Compound & System & Theory & Remark & Fermi contact term for ⁶⁹Ga [MHz] & ⁶⁹Ga anisotropic hyperfine parameter b (A∥ = a + 2b) [MHz] \\
\hline
wurtzite GaN & Fe–vacancy complex ($\mathrm{Fe_{Ga}}$–$\mathrm{Vac_{N}}$), charge +1, spin 5/2, about Cs symmetry, nucleus: Ga with 4 N at 1.94 to 1.95 Å, 3.2 Å from the atom with the most spin & HSE06 hybrid DFT & the isotropic part lacks core polarization & 12.5 & 1.26 \\
monoclinic Ga$_2$O$_3$ & Ga vacancy defect ($\mathrm{Vac_{Ga}}$), charge 0, spin 1/2, on the Ga site with 4 O at a mean 1.84 Å, about C1 symmetry, nucleus: Ga with 5 O at 1.87 to 2.08 Å, part of the defect, 3.19 Å from the atom with the most spin & HSE06 hybrid DFT & this charge is never the stable one; the isotropic part lacks core polarization & -4.13 & 0.44 \\